Computed values

Ta3W2Mo (Cmmm) by r²SCAN => density of states within about 0.4 eV of the Fermi energy 0.725 states/eV per atom
MgHg2Zn3Te6 (P3m1), In replacing Hg (In(Hg)) (site 2 of 2), sublattice concentration 1/8 by r²SCAN+D3(BJ)-ATM (remark: doubtful) => substitution energy E_sub 0.2 eV
MgZnTe2 (Pna21), (010) face, 8.9 Å thick layer by PBEsol+U (remark: doubtful: it includes the strain energy of another functional's geometry) => surface energy per unit area 0.3 J m⁻²
Pb2TiNbO6 (Fm-3m), Al replacing Pb (Al(Pb)), sublattice concentration 1/8 by PBEsol => density of states within about 0.4 eV of the Fermi energy 0.204 states/eV per atom
Sc2PdAg (Fm-3m), neutral Pd vacancy, 32-atom cell, from the pure elements by r²SCAN => formation enthalpy 2.6 eV
Ga4AlP3Sb2 (Cm), (010) face, 4.0 Å thick layer by PET-OMat-S (machine-learned potential) => surface energy per unit area 0.5 J m⁻²
Pd2SeS3 (Pc), 2D form, 3 monolayers by HISS => electron affinity χ 4.3 eV
Ta2Mo (I4/mmm) by r²SCAN => cell length a 3.230 angstrom, unit-cell edge length c 9.840 angstrom
V3S4 (C2/m) by HSE06 (remark: not the ground state; doubtful: it includes the strain energy of another functional's geometry) => ΔHf -1.3 eV atom⁻¹
ZrNbB2 (C2), C replacing B (C(B)) (9-fold site), sublattice concentration 1/14 by r²SCAN+SOC => substitution energy E_sub 0.9 eV
MnS2 (Pm), neutral vacancy on the S sublattice (V(S)) (site 2 of 4), in the manganese-rich limit, using a cell of 24 atoms by rVV10 (remark: doubtful: a label or description may not fit the structure that was computed) => formation enthalpy 0.2 eV
TaCo6Si6 (P6/mmm) by PET-OMat-S (machine-learned potential) => isotropic shear modulus μ (Hill approximation) 130.9 GPa, Hill-averaged Young's modulus 325.4 GPa, elastic stiffness coefficient c11 363.2 GPa, elastic stiffness coefficient c12 100.2 GPa, elastic stiffness coefficient c13 126.8 GPa, elastic stiffness coefficient c33 493.6 GPa
Hf6MnZn5 (Immm) by HISS => calculated electronic band gap 0.0 eV
Ru3P2 (P-3m1), neutral Ru-on-P antisite defect (Ru(P)), 30 atoms per supercell by GAM => density of states within about 0.4 eV of the Fermi energy 0.621 states/eV per atom
Ca3TaO6 (R-3), neutral vacancy on the O sublattice (V(O)) (site 1 of 2), 40 atoms per supercell by r²SCAN => maximum change in position of a host atom 0.289 angstrom
ZrTi2WC4 (C2/m) by r²SCAN => cell length a 10.35 angstrom, cell parameter along the b axis 3.132 angstrom, unit-cell edge length c 5.436 angstrom, ρ 8.025 g/cm^3, average nearest-neighbour interatomic distance 2.175 angstrom, lattice parameter β (conventional cell) 100.3 degrees